crystal & symmetry & system & theory & remark & result \\
\hline
initially clean monoclinic HfO$_2$(-111) with 0.8 O per nm² each replaced by 2 F & - & reaction O(surface) + F2(g) → 2 F(surface) + 1/2 O2(g), 1.31 nm² cell & RPBE//r2SCAN+rVV10 & not checked against measurements & ΔE$_r$ averaged over coverage from 0 to this value -4.96 eV \\
a-InGaZnO$_4$ (cooling rate 270 K/ps) & - & mean spectrum of 8 random O atoms, defect-free, quenched sample 1, 1 eV broadening, energy scale calibrated to ZnO's measured peak & LAK with a full core hole on r2SCAN geometries & not checked against measurements; a learned potential made the glass & oxygen K-shell absorption cross-section σ at the spectrum's only peak 0.92 Mb \\
addition reaction MoOCl$_4$ + NH$_3$ → Mo(NH$_2$)(OH)Cl$_4$ in the gas phase & - & - & ωB97X-D3(BJ) & - & separation in the product of the hydrogen and nitrogen atoms whose bond was cleaved 3.78 Å; MBO(H···N) for the cleaved bond in the product 0.00; Mo-N distance in the product (new bond) 1.92 Å; MBO of the newly formed Mo–N bond in the product 1.33; H-O distance in the product (new bond) 0.97 Å; MBO of the newly formed H–O bond in the product 0.91 \\
CHCHCHC(CH)CHC adsorbed on Ru(0001) already carrying 2.0 CN adsorbates per square nanometre & - & 1.02 nm² cell & rev-vdW-DF2 & this method missed its lab check on clean surfaces & ΔE$_{form}$ (ref. CH$_4$(g) and H$_2$(g)) 5.99 eV; weakening of adsorption relative to the clean surface (positive if weaker) 0.14 eV \\
OH-terminated amorphous SiO$_2$ (4.1 OH nm⁻²) & - & reaction [C2H2N3]* + Mo(CO)6 → [C2H2N3]Mo(CO)5* + CO at a full inhibitor layer of 1,2,4-triazole (bound by triazole + OH* → C2H2N3* + H2O; 3.4 per nm²), 1.45 nm² cell & rev-vdW-DF2//r2SCAN+rVV10 & not checked against measurements; an unconfirmed saddle; one patch of a glass that a learned potential made; the slab has a lower form & energy of the transition state with respect to the separated reactants 0.88 eV; transition-state energy relative to the adsorbed state 1.38 eV \\
gas-phase dissociative electron attachment e⁻ + AlH(OMe)2 → Al(OMe)2⁻ + H & - & - & B2GP-PLYP-D3(BJ)//ωB97X-D3(BJ) & not checked against measurements & thermodynamic threshold energy at 0 K 2.21 eV \\
amorphous SiOₓ with x = 1.75 (modelled as Si40O70) & - & reaction Si-O + NH3 → Si-NH2 + H-O of one molecule with one Si-O bond, at one 1.63 Å bond picked as typical, with the attacked Si bonded to 3 O and 1 Si, and the leaving O to 2 Si at an angle of 144° to the bond & PBE0-D3(BJ) on r2SCAN+rVV10 geometries & barely checked against measurements; the glass is a bond-switching model; probably about 0.2 eV too low, to judge by coupled cluster on molecules & energy of the activated complex relative to the free gas and the bare glass 2.08 eV; reaction barrier measured from the molecule's most stable state beside the bond 2.58 eV \\
tetragonal moly disilicide & I4/mmm & C11b structure, in tension along [001], other stresses relaxed & GGA-PBEsol & the same calculation in r2SCAN missed its lab check; in r2SCAN an instability sets in before the peak & ideal tensile strength σ$_{ideal}$ at the first Cauchy stress maximum 36.4 GPa \\
cubic copper & Fm-3m & W_Cu at the unstable stacking fault along the 1/2[1-10] slip path on (110) & r²SCAN & - & net atomic charge of W from Bader analysis, site nearest the fault plane 0.62 e; shortest interatomic distance from W at the site adjacent to the fault plane (closest site) 2.415 Å; Bader charge on W in the bulk-like region far from the fault 0.58 e; nearest-neighbor distance of W far from the fault 2.562 Å; ΔV$_{rel}$ at a site remote from the fault plane 5.7 Å³ \\
MIM capacitor with TiN(001) electrodes, amorphous HfO$_2$ and amorphous SiO$_2$ dielectrics and 1.7 added O per nm² & - & O atom (bonded to 1 Ti at 1.96 Å and 2 Hf at 2.00 to 2.13 Å; 2.7 Å from the defect's centre; 1.9 Å into the amorphous HfO2 from the electrode's outer plane) at interstitial F (1.8 Å into the amorphous HfO2 from the electrode's outer plane) in a stack & LAK ΔSCF on r2SCAN geometries & atoms' shifts narrowly missed their lab check; one small model of the interface; includes a wider rearrangement of the stack; the oxide's binding energies are probably too high & binding energy of the oxygen 1s core level from the Fermi energy, calibrated using one experimental line 530.46 eV \\
clean Si(111)-2×2 with adatoms & - & band of the rock of BH2 bonded to Si (one mode per cell) at the reacting site after the step BH3(g) → BH2* + H* (at an adatom and the nearest rest atom (bare Si and bare Si)), 1.5 nm² cell & GGA-PBEsol & the product may have lower forms & harmonic wavenumber 560 cm⁻¹ \\
the aqueous cleavage of the Si-Si bond of SiH3-SiH3 (a cluster model of silicon) by H2F3⁻ & - & 3 further explicit waters, etchant at 1 mol/L, associative path & DLPNO-CCSD(T)/CBS//B3LYP-D4 plus ωB97M-V/SMD solvation & this method missed its lab check & maximum Gibbs energy rise from the reactants or any minimum to a later transition state at 25 °C 103.6 kJ/mol; per-bond log10 TST rate (rate in s⁻¹) for 1 M etchant at T = 25 °C -5.4 \\
substitutional P at a site 4.7 Å below the Al(111) surface & - & - & r2SCAN+rVV10 on rescaled rev-vdW-DF2 geometries & the same calculation in rev-vdW-DF2 missed its lab check on pure metals & energy change on replacing one aluminum atom with phosphorus drawn from gaseous PH$_3$ less 3/2 H$_2$, the removed atom going to solid aluminum 0.47 eV \\
reaction MoH2Cp2* + H* → MoHCp2* + H2* on Mo(110) precovered with 4.6 H per nm² & - & 1.75 nm² cell & optB88-vdW//rev-vdW-DF2 & the same calculation in rev-vdW-DF2 missed its lab check on clean surfaces' barriers; only an estimate, as no saddle converged & energy barrier measured from the isolated adsorbed reactants 2.27 eV \\
cubic columbium carbide & Fm-3m & ruthenium diffusion via vacancies, on C's site, paired with a vacancy of C & HSE06 on r2SCAN geometries & not checked against measurements; a hybrid on so coarse a k-mesh is unreliable in a metal; activation energies built on it missed their lab check & 3D migration barrier 2.40 eV \\
water attack facilitated by HF(aq) on the SiN_x model cluster Si(NHSiH$_3$)$_3$-NH$_2$ with rupture of the Si–N bond & - & 3 further explicit waters, etchant at 1 mol/L, associative path & r2SCAN-D4/SMD//B3LYP-D4 & this method missed its lab check; the change with temperature is unreliable; ωB97M-V's Si-N barriers are far below those from measured etch rates & per-bond log10 TST rate (rate in s⁻¹) for 1 M etchant at T = 80 °C 0.6 \\